Calculated properties

formula, system, theory, remark, result
F on N's site with added H near the interface of Si3N4 on the polar faces of GaN, "interface 1 (Si₃N₄ on Ga-polar GaN(0001)), 1.2 Å into the GaN", r2SCAN meta-GGA, one site in one model; its depth differs with its charge; the same calculation in HSE06 missed its lab check, (+3/+1) charge transition level above the VBM of GaN 1.50 eV
V_N defect in the interface region of HfO₂ on GaN(0001), "1.5 Å inside GaN from its Ga-polar (0001) interface with HfO₂ (interface 1), bonded to 4 Ga", r2SCAN meta-GGA, one site in one model; one charge is only metastable; not converged with the cell's size; the same calculation in HSE06 missed its lab check, (-1/-2) charge transition level above the VBM of GaN 3.15 eV; (-1/-3) charge transition level above the VBM of GaN 3.15 eV; (-2/-3) charge transition level above the VBM of GaN 3.15 eV
Si on Ga's site with added H near the interface of Al2SiO5 on GaN(0001), "3.5 Å into the GaN from interface 1, the Ga face, (0001), of GaN against Al2SiO5", HISS, one site in one model; the passivant doesn't stay bonded at the defect; the same calculation in HSE06 missed its lab check, (+2/0) charge transition level above the VBM of GaN 2.88 eV
V_N defect in the interface region of Al₂O₃ on GaN(0001), "interface 1 (Al₂O₃ on Ga-polar GaN(0001)), 4.1 Å into the GaN", HSE06 hybrid DFT, one site in one model; this method missed its lab check, (+3/+1) charge transition level above the VBM of GaN 0.49 eV; (+1/0) charge transition level above the VBM of GaN 2.95 eV; (0/-1) charge transition level above the VBM of GaN 3.02 eV